crystal; symmetry; case; theory; result
AuRh₂NiSc₄; R3̄m; 197Au Mössbauer spectrum; r²SCAN; "QS(Au) -0.23 mm/s; Au-site Vzz -2.15 ×10²¹ V/m²; asymmetry parameter of the electric field gradient at Au 0.00"
AuK₂CsO₂; Pnma; 197Au Mössbauer spectrum; r²SCAN; "QS(Au) -6.16 mm/s; Au-site Vzz -58.1 ×10²¹ V/m²; asymmetry parameter of the electric field gradient at Au 0.00"
IrZn2; Pnma; 193Ir Mössbauer spectrum; r²SCAN; "QS(Ir) -0.99 mm/s; Ir-site Vzz -5.75 ×10²¹ V/m²; asymmetry parameter of the electric field gradient at Ir 0.86"
IrRb₂Te₃O₁₂; C2/m; 193Ir Mössbauer spectrum; r²SCAN; "QS(Ir) -4.06 mm/s; Ir-site Vzz -25.9 ×10²¹ V/m²; asymmetry parameter of the electric field gradient at Ir 0.30"
In₆IrBa; P4/mmm; 193Ir Mössbauer spectrum; r²SCAN; QS(Ir) 0.08 mm/s
Ir₂Ca₁₃; P1̄; 193Ir Mössbauer spectrum; r²SCAN; "QS(Ir) 0.29 mm/s; Ir-site Vzz 1.68 ×10²¹ V/m²; asymmetry parameter of the electric field gradient at Ir 0.80"
IrLa₂Ge₃; Pmm2; 193Ir Mössbauer spectrum; r²SCAN; "QS(Ir) 5.32 mm/s; Ir-site Vzz 34.2 ×10²¹ V/m²; asymmetry parameter of the electric field gradient at Ir 0.26"
YIr3Al2; P6/mmm; 193Ir Mössbauer spectrum; r²SCAN; "QS(Ir) 4.00 mm/s; Ir-site Vzz 23.6 ×10²¹ V/m²; asymmetry parameter of the electric field gradient at Ir 0.78"
In₃AuPd₁₂; P4/mmm; 197Au Mössbauer spectrum; r²SCAN; "QS(Au) 0.11 mm/s; Au-site Vzz 1.06 ×10²¹ V/m²; asymmetry parameter of the electric field gradient at Au 0.00"
Au₃IrBa₈; C222; 193Ir Mössbauer spectrum; r²SCAN; "QS(Ir) -0.33 mm/s; Ir-site Vzz -2.12 ×10²¹ V/m²; asymmetry parameter of the electric field gradient at Ir 0.31"
ZnPdIrLa₂; P4/nmm; 193Ir Mössbauer spectrum; r²SCAN; "QS(Ir) 1.99 mm/s; Ir-site Vzz 12.9 ×10²¹ V/m²; asymmetry parameter of the electric field gradient at Ir 0.00"
Zn₄AuPt₃Ca₂; P4̄m2; 197Au Mössbauer spectrum; r²SCAN; "QS(Au) 2.24 mm/s; Au-site Vzz 21.1 ×10²¹ V/m²; asymmetry parameter of the electric field gradient at Au 0.00"
Bi₂AuCa; I4/mmm; 197Au Mössbauer spectrum; r2SCAN+rVV10; "QS(Au) -0.24 mm/s; Au-site Vzz -2.30 ×10²¹ V/m²; asymmetry parameter of the electric field gradient at Au 0.00"
Pd3AuGa2; Ibam; 197Au Mössbauer spectrum; r²SCAN; "QS(Au) 1.51 mm/s; Au-site Vzz 13.9 ×10²¹ V/m²; asymmetry parameter of the electric field gradient at Au 0.36"
Sn₄Ir₂Ba₃; C2/m; 193Ir Mössbauer spectrum; r²SCAN; "QS(Ir) 1.68 mm/s; Ir-site Vzz 10.9 ×10²¹ V/m²; asymmetry parameter of the electric field gradient at Ir 0.05"
PdIrBa₂Ge; P4/nmm; 193Ir Mössbauer spectrum; r²SCAN; "QS(Ir) 0.11 mm/s; Ir-site Vzz 0.73 ×10²¹ V/m²; asymmetry parameter of the electric field gradient at Ir 0.00"
Zn₉AuRh₂; P4/mmm; 197Au Mössbauer spectrum; r²SCAN; "QS(Au) 0.29 mm/s; Au-site Vzz 2.78 ×10²¹ V/m²; asymmetry parameter of the electric field gradient at Au 0.00"
Ga₂AuMgLa; Imm2; 197Au Mössbauer spectrum; r²SCAN; "QS(Au) 1.52 mm/s; Au-site Vzz 14.3 ×10²¹ V/m²; asymmetry parameter of the electric field gradient at Au 0.07"
Ta2Au; Fmmm; 197Au Mössbauer spectrum; r²SCAN; "QS(Au) -2.92 mm/s; Au-site Vzz -26.7 ×10²¹ V/m²; asymmetry parameter of the electric field gradient at Au 0.46"
Ag7AuF12; Immm; 197Au Mössbauer spectrum; r²SCAN; "QS(Au) -1.51 mm/s; Au-site Vzz -14.1 ×10²¹ V/m²; asymmetry parameter of the electric field gradient at Au 0.26"
IrRuNi₂; I4̄m2; 193Ir Mössbauer spectrum; r²SCAN; "QS(Ir) -0.44 mm/s; Ir-site Vzz -2.87 ×10²¹ V/m²; asymmetry parameter of the electric field gradient at Ir 0.00"
Ir₂Sc₃Y₂; C2/m; 193Ir Mössbauer spectrum; r²SCAN; "QS(Ir) -3.65 mm/s; Ir-site Vzz -23.2 ×10²¹ V/m²; asymmetry parameter of the electric field gradient at Ir 0.36"
Bi₄AuPd₅; I4; 197Au Mössbauer spectrum; r²SCAN; "QS(Au) -1.95 mm/s; Au-site Vzz -18.4 ×10²¹ V/m²; asymmetry parameter of the electric field gradient at Au 0.00"
AuCuSc₄C₂; P6̄m2; 197Au Mössbauer spectrum; r²SCAN; "QS(Au) 1.45 mm/s; Au-site Vzz 13.7 ×10²¹ V/m²; asymmetry parameter of the electric field gradient at Au 0.00"
Al₄AuPd₃La₂; P4̄m2; 197Au Mössbauer spectrum; r²SCAN; QS(Au) 0.15 mm/s
Ca6Au2Sn7; C2/m; 197Au Mössbauer spectrum; r²SCAN; "QS(Au) -1.58 mm/s; Au-site Vzz -14.0 ×10²¹ V/m²; asymmetry parameter of the electric field gradient at Au 0.62"
BiAu₂La; P6₃/mmc; 197Au Mössbauer spectrum; r2SCAN+rVV10; "QS(Au) -0.98 mm/s; Au-site Vzz -9.22 ×10²¹ V/m²; asymmetry parameter of the electric field gradient at Au 0.00"
Sr3CoIrO6; C2/c; 193Ir Mössbauer spectrum; r²SCAN; "QS(Ir) 4.28 mm/s; Ir-site Vzz 24.4 ×10²¹ V/m²; asymmetry parameter of the electric field gradient at Ir 0.93"
Ir₂La₄Se; R3̄m; 193Ir Mössbauer spectrum; r2SCAN+rVV10; "QS(Ir) -0.61 mm/s; Ir-site Vzz -3.95 ×10²¹ V/m²; asymmetry parameter of the electric field gradient at Ir 0.00"
Ir₂Y₃Ge₄; C2/m; 193Ir Mössbauer spectrum; r²SCAN; "QS(Ir) 2.17 mm/s; Ir-site Vzz 13.4 ×10²¹ V/m²; asymmetry parameter of the electric field gradient at Ir 0.55"
Sn₃AuCu; P1̄; 197Au Mössbauer spectrum; r²SCAN; "QS(Au) -0.65 mm/s; Au-site Vzz -6.11 ×10²¹ V/m²; asymmetry parameter of the electric field gradient at Au 0.23"
Ga₂IrRhLa; I4̄m2; 193Ir Mössbauer spectrum; r²SCAN; "QS(Ir) 1.51 mm/s; Ir-site Vzz 9.78 ×10²¹ V/m²; asymmetry parameter of the electric field gradient at Ir 0.00"